Calculated properties

Crystal & Space group & System & Functional & Result \\
\hline
La2AgCd3 & P-6m2 & on the lattice of La2AgIn3 & HSE06 & calculated band gap 0.0 eV \\
monoclinic NOCl & P2_1/c, monoclinic & - & rVV10 & lattice constant a 6.188 Å; lattice constant b 5.952 Å; lattice constant c 8.186 Å; density 1.887 g/cm³; mean distance to the nearest neighbour 1.559 Å; β of the conventional cell 130.1 ° \\
Al5PSb4 & R3m & - & LDA & calculated smallest direct gap 0.363 eV \\
SrAg2Se2 & P-3m1 & - & LDA & mean electron effective mass 0.07 electron masses \\
cubic Nb6RhPt & Pm-3, cubic & - & LAK & volume 18 Å³ per atom \\
monoclinic In3GaAlSb5 & Cm, monoclinic & - & r2SCAN+SOC & formation energy -0.2 eV per atom \\
orthorhombic ordered Mg0.5Cd0.5O & Pmmn, orthorhombic & - & r2SCANh & calculated band gap 2.4 eV \\
Mg3ZnTe4 & P-43m & +4.5% biaxial strain in the (111) plane & r2SCAN+D3(BJ)-ATM & lowest optical phonon at the zone centre (negative if imaginary) 61.30 cm⁻¹; mean electronic relative permittivity 5.622; long-wavelength refractive index (mean over directions) 2.371 \\
orthorhombic TiCuZnAl & Pmmm, orthorhombic & - & vdW-DF-C09 & volume 14 Å³ per atom \\
tetragonal MoPt4 & I4/m, tetragonal & - & r2SCAN & volume 15 Å³ per atom \\
tetragonal Ti2NbBi & P4/mmm, tetragonal & - & PET-OMat-S (machine-learned potential) & lowest optical phonon at the zone centre (negative if imaginary) 107.1 cm⁻¹ \\
Pd2ZnAl & P4/mmm & - & LDA & density of states within about 0.2 eV of the Fermi level 0.367 states/eV per atom; mean Fermi velocity 8.066 10⁵ m/s \\